Calculated properties

PtI2 (space group Pnnm), temperature: 600, bands: hse06, carriers: electrons, doping: 19; r2SCAN's bands fitted to HSE06's (with spin-orbit coupling); band gap of the bands used, in HSE06 with spin-orbit coupling: 1.94 eV
In3TeS2Cl3 (space group Cmc21, no. 36); r2SCAN+rVV10; formation energy: -0.96 eV per atom
Cs4MgCd2BeAu4Te8 (space group C222, no. 21); r2SCANh; static dielectric constant: 12.0
Li2SnSe2Cl2 (space group R-3m, no. 166), gap: HSE06; r2SCAN with the gap of HSE06, with independent particles; thickness for an optical density of 3 at 193 nm: 82 nm; film's refractive index n at 193 nm: 2.03; film's extinction coefficient k at 193 nm: 1.28